DFT results

titanium platinum nickel germanide Ti3Pt2NiGe3 (P3m1), (11-20)-oriented surface, t_film = 4.1 Å by PET-OMat-S (machine-learned potential) => specific surface energy 1.74 J m⁻²
CsVMo2O8 (P-3m1), (10-10) surface, 4.9 Å film by HISS => electron affinity (EA) 3.75 eV
Sn3ZnO4 (Amm2), sheet, 1 layer by r2SCAN (remark: doubtful) => electron effective mass 0.92 mₑ
Sc-Ag-Zn compound ScAg2Zn (Cmcm), (001)-oriented surface, t_film = 4.6 Å by LDA (remark: doubtful: it includes the strain energy of another functional's geometry) => specific surface energy 1.56 J m⁻²